Crystal, Case, Theory, Remark, ¹¹⁵In NQCC (C_Q) [MHz], Asymmetry parameter η of the electric field gradient tensor
low-density amorphous InGaZnO₄ (4.75 g/cm³), "In atom (bonded to 5 O and 1 H; to 6 O without the defect; 1.88 Å from the defect) at an O vacancy holding two H (charge 0; as two H on metals; the missing O was bonded to 1 In and 3 Zn; nearest metals Zn at 1.9 Å, In at 2.0 Å, Zn at 2.1 Å, Zn at 2.9 Å and Zn at 3.1 Å)", r2SCAN meta-GGA, "such values missed their lab check, which had only other elements; a learned potential made the glass", -148, 0.65